Q: What does HSE give for K2Tl2P2S6 in C2/m, No. 12?
A: The calculated bandgap is 3.2 eV.

Task: estimate the HSE result for Eu2(CN2)Cl2 in C2/m.
Answer: calculated bandgap 3.1 eV

Task: estimate the r²SCAN result for La3CuZn3 in Imm2, No. 44.
Answer: calculated bandgap 0.0 eV

Q: What does HSE give for In5Te3 in Cmcm, No. 63?
A: The calculated bandgap is 0.0 eV.

Q: What does r²SCAN give for VPt6Ga in P4/mmm, No. 123?
A: The calculated bandgap is 0.0 eV.

Q: What does HSE give for Rb2KMoO4 in C2, No. 5?
A: The calculated bandgap is 2.0 eV.

Q: What does HSE give for NdSBr in P21/c, No. 14 (remark: 4f levels left out)?
A: The calculated bandgap is 3.5 eV.

Task: estimate the HSE result for Hf2TiNi4As4 in Pm, No. 6.
Answer: calculated bandgap 0.0 eV

Task: estimate the HSE result for Rh2Se2BrCl in Cm.
Answer: calculated bandgap 1.8 eV

Q: What does r2SCAN+rVV10 give for C9H11Cl3N2O3 in P-1, No. 2?
A: The calculated bandgap is 3.8 eV.

Q: What does HSE give for VOF2 in P1, No. 1?
A: The calculated bandgap is 2.5 eV.

Q: What does HSE give for Li2AgAs in P63/mmc, No. 194?
A: The calculated bandgap is 0.0 eV.

Q: What does HSE give for Ag2Cu2O3 in I41/amd?
A: The calculated bandgap is 2.3 eV.
In experiments on Ag2Cu2O3 (I41/amd), the optical gap is 2.2 eV (direct, RF magnetron sputtered film).

Task: estimate the r2SCAN+rVV10 result for KNbS4 in C2/c.
Answer: calculated bandgap 1.0 eV

Q: What does HSE give for C19H14NP in P-1, No. 2?
A: The calculated bandgap is 3.7 eV.

Q: What does r²SCAN give for Cu4Au11Zn9 in Cmmm?
A: The calculated bandgap is 0.0 eV.

Q: What does HSE give for Rb2Li2HfO4 in C2/m, No. 12?
A: The calculated bandgap is 5.4 eV.

Task: estimate the r2SCAN+rVV10 result for C12I4F6 in P21212, No. 18.
Answer: calculated bandgap 3.4 eV

Task: estimate the HSE result for LiAcNpO5 in C2/c, No. 15.
Answer: calculated bandgap 3.9 eV

Task: estimate the HSE result for Na2Ba4Ru2O11 in Amm2.
Answer: calculated bandgap 1.4 eV

Q: What does HSE give for CsRbPbCl4 in I4mm, No. 107?
A: The calculated bandgap is 3.4 eV.

Q: What does HSE give for Nd3Tb(PO4)4 in Cm, No. 8 (remark: 4f levels left out)?
A: The calculated bandgap is 7.4 eV.

Task: estimate the r2SCAN+rVV10 result for C8H9CoNO6 in P-1, No. 2.
Answer: calculated bandgap 1.8 eV

Task: estimate the HSE result for KSbBr4 in C2/c, No. 15.
Answer: calculated bandgap 3.6 eV

Task: estimate the r²SCAN result for Ca2VN3 in Cmce, No. 64.
Answer: calculated bandgap 1.7 eV

Task: estimate the HSE result for Sr2ZnOsO6 in I4/m, No. 87.
Answer: calculated bandgap 0.5 eV

Task: estimate the r²SCAN result for CdTeO4 in P2/c, No. 13.
Answer: calculated bandgap 1.3 eV

Q: What does HSE give for Bi2GeO5 in Cm, No. 8?
A: The calculated bandgap is 3.1 eV.
Measurements on Bi2GeO5 (orthorhombic, Cmc21) find an optical gap of 3.35 eV (powder, nanostructure, from absorption edge near 370 nm, nanosheet microflowers, UV-vis diffuse reflectance).

Task: estimate the HSE result for Rb8IBr4Cl3 in R-3m.
Answer: calculated bandgap 5.3 eV

Q: What does HSE give for Ag6BrCl5 in P3m1?
A: The calculated bandgap is 2.4 eV.

Task: estimate the r2SCAN+rVV10 result for C10H10N2O8 in P-1, No. 2.
Answer: calculated bandgap 2.7 eV

Q: What does HSE give for Rb4Ce3PuS8 in R-3m, No. 166?
A: The calculated bandgap is 2.6 eV.